Sb₂Se₂Te in R3̄m, point defect P_Sb, 1 out of 14 / r²SCAN / calculated widest gap in the density of states around EF: 0.701 eV / calculated gap between the highest occupied and lowest unoccupied levels: 0.701 eV
Mg₅ZnSc₃As₆ in R3 / r²SCAN / V/N: 21 A^3/atom
(100)-oriented Zr₂Co₂Al surface in P4/mbm, d_slab = 13.7 Å / r²SCAN / workfunction: 3.5 eV
(112̄0)-oriented Sn₃SeTe₂ surface in P3̄m1, d_slab = 8.7 Å / r²SCAN / calculated minimum direct energy gap: 0.881 eV
(001)-oriented Nb₆Mn₅Ru surface in Immm, d_slab = 6.5 Å / HSE06 / calculated energy band gap: 0.0 eV
(100)-oriented Hf₂NbCN₂ surface in I4mm, d_slab = 9.5 Å / HSE06 (remark: doubtful: it includes the strain energy of another functional's geometry) / surface energy per unit area: 3.0 J/m2
(110)-oriented NbRhAl₂ surface in P4/mmm, d_slab = 4.1 Å / PBEsol / density of states within about 0.2 eV of the Fermi energy: 0.448 states/eV per atom
bismuth tellurochloride in P6₃mc, atomically thin sheet, 3-layer slab / HSE06@PBE (remark: doubtful) / ionisation energy: 4.8 eV
Sn3S4Se2 in R3 / HSE06+D3 / unit cell dimension a: 6.412 Å / c lattice constant: 18.61 Å / crystal density: 4.830 g cm⁻³ / mean nearest-neighbor separation: 2.586 Å / average spacing between adjacent layers: 6.203 Å
SrIr4Ga2Ge4 in I-42m, (001) surface, 13.4 Å film / HSE06 / workfunction: 4.7 eV
La2MoO5 in I4/m, Fe substituting for Mo, 1 in 4 / HSE06 / calculated widest gap in the density of states around EF: 1.026 eV / calculated gap between the highest occupied and lowest unoccupied levels: 0.000 eV / net spin magnetic moment per cell: 2 μB / largest local spin magnetic moment μ_spin: 1.760 μB
TiV₃O₈ in P1, point defect Fe_V (site 1 of 3), 1 out of 9 / LDA / density of states within about 0.4 eV of the Fermi energy: 0.496 states/eV per atom / electron spin polarization in an energy window around EF: 36.21 % / net spin magnetic moment per cell: 10.65 μB / largest local spin magnetic moment μ_spin: 3.592 μB
Sn3Ge3Se2S2Te2 in Cm / optB88-vdW / calculated energy band gap: 0.0 eV
Y₂TaNb₃Ge₄ in C222 / r²SCAN / density of states within about 0.4 eV of the Fermi energy: 0.300 states/eV per atom / alloy formation enthalpy from the I4/mmm parent compounds YTa₂Ge₂ and YNb₂Ge₂: 0.213 meV/atom
CaTi2O4 in Cmcm / HISS (remark: doubtful) / calculated energy band gap: 1.3 eV
Ta₅Nb₃N₁₂ in Pm / r²SCAN / crystal density: 11.20 g cm⁻³ / mean nearest-neighbor separation: 2.124 Å / unit cell dimension a: 8.156 Å / length of lattice vector b: 2.987 Å / c lattice constant: 8.225 Å / ∠(a, c) of the conventional cell: 91.73 deg
HfCoIn₅ in P4/mmm, point defect Hf_Co[0], supercell size: 28 atoms / PBEsol / density of states within about 0.4 eV of the Fermi energy: 0.554 states/eV per atom
La₄CSe₃ in P2/c / vdW-DF3-opt2 / density of states within about 0.4 eV of the Fermi energy: 0.422 states/eV per atom
ZnReF6 in R-3, Cd substituting for Zn, 1 in 4 / PBEsol / substitutional energy: 0.5 eV
(100)-oriented Pb₃SSe₂ surface in P2₁/m, d_slab = 14.8 Å / PBEsol / surface energy per unit area: 0.5 J/m2
(110)-oriented Mn₂Fe₃Pt₂Ni₃ surface in P4mm, d_slab = 3.7 Å / r2SCAN+rVV10 (remark: not the ground state) / calculated energy band gap: 0.0 eV
cubic mercury telluride in F4̄3m, point defect Mn_Hg, 1 out of 16 / r²SCAN / substitutional energy: -0.8 eV
BaFeCuGa5 in C2/m / PET-OMat-S (machine-learned potential) / polycrystalline transverse sound velocity: 2.288 km s⁻¹ / Debye temperature from elastic constants: 282.0 K
Ca2La4As3N2 in I4/mmm, neutral As-on-N antisite, 33-atom cell, from the pure elements / HSE06 (remark: doubtful: it includes the strain energy of another functional's geometry) / formation enthalpy: 2.4 eV